At the DFT (r2SCAN) level, SrIr4Si3 (P4/mmm, no. 123) shows an electric field gradient V_zz at Sr of -7.17 ×10²¹ V/m², an asymmetry parameter η of the Sr EFG tensor of 0.00, an abs(C_Q) for Sr of 52.9 MHz and a frequency of the uppermost Sr NQR line of 8.81 MHz.

At the DFT (r2SCAN) level, KCeON (R3m, no. 160) shows an electric field gradient V_zz at O of 0.71 ×10²¹ V/m², an asymmetry parameter η of the O EFG tensor of 0.00, an abs(C_Q) for O of 0.441 MHz, a frequency of the uppermost O NQR line of 0.132 MHz, an electric field gradient V_zz at N of 1.56 ×10²¹ V/m² and an asymmetry parameter η of the N EFG tensor of 0.00.